Simulation summary

r²SCAN gives a substitutional chlorine impurity at the selenium site (Cl_{Se}) (site 2 of 2) in Na2PdSe2 (Cmc21) (Cl doping level: 8.33%) a net spin moment of the cell of 1 μB and a largest spin moment on one atom of 0.254 μB.

r2SCAN+rVV10 gives Rb2LiCrI6 (P-3m1) a hole mass (harmonic mean over directions) of 1.024 m_e and a largest spin moment on one atom of 3.175 μB.

r²SCAN gives ScAlO3 (P21/m) (remark: doubtful) a hole mass (harmonic mean over directions) of 2.259 m_e.

AM05 gives a neutral Zr-on-Cu antisite in ZrNiCuAl (P-3m1) (32-atom cell, from the pure elements) (remark: doubtful: it includes the strain energy of another functional's geometry) a formation energy of 2.49 eV.